Calculated properties

At the r²SCAN level, As replacing P (As_P) in La₈P₃NS₃ (space group R3̄m) (substituted fraction x = 1/6) shows a N(E) within ~0.4 eV of EF of 0.605 states/eV per atom. At the HSE level, Ga replacing Sn (Ga_Sn) in Sn₂Ag₄Se₅ (space group C2/m) (substituted fraction x = 1/6) (remark: doubtful: it includes the strain energy of another functional's geometry) shows a substitution energy E_sub of -0.09 eV. At the GGA-PBEsol level, the (110) ZnCo₃ surface (space group P4/mmm) (d_slab = 7.1 Å) shows a N(E) within ~0.2 eV of EF of 1.214 states/eV per atom, a DOS spin polarization near EF of -67.55 % and a maximum site-projected spin moment of 1.820 Bohr magnetons. According to r²SCAN, Sn replacing Ga (Sn_Ga) in Ga₂Ag₂S₃Te (space group C2) (substituted fraction x = 1/8) has a substitution energy E_sub of 1.71 eV. At the DFT-LDA level, the (100) W₂Ti surface (space group I4/mmm) (d_slab = 11.0 Å) shows a N(E) within ~0.2 eV of EF of 1.042 states/eV per atom. According to vdW-DF2, a neutral Ni-on-Ge antisite (Ni_Ge) in Ni₅Ge₂ (space group Cccm) (in the nickel-rich limit, using a cell of 28 atoms) (remark: doubtful: it includes the strain energy of another functional's geometry) has a defect formation energy of 0.25 eV. According to r²SCAN, B substituting for N (next to 5 Sc and 1 Ti) in Sc2TiN3 (space group I4/mmm) (1 in 15) has a lattice parameter a of 3.140 Å, a lattice parameter c of 13.22 Å, a mean distance between the dopant and its 6 nearest neighbours of 2.248 Å and an atomic volume change ΔΩ/Ω0 of 1.876 %. At the GGA-PBEsol level, As replacing Se (As_Se) in magnesium selenide (space group P4₂/mnm) (substituted fraction x = 1/16) shows a total spin magnetic moment of the cell of 1 Bohr magnetons and a maximum site-projected spin moment of 0.407 Bohr magnetons.